compound  symmetry  case  theory  remark  surface energy [J/m2]
InAl₂Sb₃  P4̄m2  (001)-oriented surface  r2SCAN+rVV10  may be polar  0.86
Fe₂Ni  P3̄m1  (112̄0)-oriented surface  DFT-r2SCAN  -  2.32